crystal & system & method & remark & result \\
\hline
clean (0001) facet of Ru & reaction C4H9S* → C4H9* + S* at a full inhibitor layer of butanethiol (bound by BuSH → C4H9S* + ½ H2; 5.7 per nm²), A = 1.57 nm² per cell & transition-state theory on rev-vdW-DF2//r2SCAN+rVV10 & r2SCAN+rVV10 missed its lab check on layers' densities and losses; the loss may only thin the layer; the product can fall back, so it assumes a further step that takes 1 s; the products may lie far above their lowest places; with estimated vibrations & log10 of the site-normalised net rate (s⁻¹) at 150 °C, parallel reactions not considered -2.6 \\
OH-terminated amorphous HfO$_2$ (6.7 OH nm⁻²) & reaction O-[C6H12BO2]* + Hf(NMe2)4 → O-Hf(NMe2)3* + [C6H12BO2]NMe2 (Hf(NMe2)4 = tetrakis(dimethylamido)hafnium) at a full inhibitor layer of pinacolborane (bound by HBpin + H* → BC6H12O2* + H2; 3.3 per nm²), less one molecule per cell,, in-plane cell area 1.19 nm², pressure of the gas 10 Pa & transition-state theory on r2SCAN+rVV10 & not checked against measurements; from a constrained structure, not a true saddle; one patch of a glass that a learned potential made; the true top may be higher; with estimated vibrations & log10 of the site-normalised net rate (s⁻¹) at 150 °C, parallel reactions not considered -14.7; log10 of the site-normalised net rate (s⁻¹) at 250 °C, parallel reactions not considered -13.4; log10 of the site-normalised net rate (s⁻¹) at 350 °C, parallel reactions not considered -12.4 \\
OH-terminated amorphous SiO$_2$ (4.1 OH nm⁻²) & reaction O-[C3H9Si]* + Ta(NtBu)(NMe2)3 → O-Ta(NtBu)(NMe2)2* + [C3H9Si]NMe2 (Ta(NtBu)(NMe2)3 = (tert-butylimido)tris(dimethylamido)tantalum) at a full inhibitor layer of (dimethylamino)trimethylsilane (bound by SiMe3(NMe2) + H* → SiC3H9* + C2H7N; 2.8 per nm²), in-plane cell area 1.45 nm², pressure of the gas 10 Pa & transition-state theory on r2SCAN+rVV10 & not checked against measurements; from a constrained structure, not a true saddle; one patch of a glass that a learned potential made; the slab has a lower form; with estimated vibrations & log10 of the site-normalised net rate (s⁻¹) at 150 °C, parallel reactions not considered -28.9; log10 of the site-normalised net rate (s⁻¹) at 250 °C, parallel reactions not considered -24.1; log10 of the site-normalised net rate (s⁻¹) at 350 °C, parallel reactions not considered -20.9 \\
clean TiN(100) & reaction [C6H6N]* + ZrCp(NMe2)3 → NMe2* + [C6H6N]Zr(C5H5)(NMe2)2* (ZrCp(NMe2)3 = (cyclopentadienyl)tris(dimethylamido)zirconium) at a full inhibitor layer of aniline (bound by aniline → C6H6N* + ½ H2; 4.5 per nm²), less one molecule per cell,, in-plane cell area 1.78 nm², pressure of the gas 10 Pa & transition-state theory on rev-vdW-DF2//r2SCAN+rVV10 & not checked against measurements; a product has no bond to the surface, and might desorb; other bonds change too; with estimated vibrations & log10 of the site-normalised net rate (s⁻¹) at 150 °C, parallel reactions not considered -27.9; log10 of the site-normalised net rate (s⁻¹) at 250 °C, parallel reactions not considered -24.0; log10 of the site-normalised net rate (s⁻¹) at 350 °C, parallel reactions not considered -21.2 \\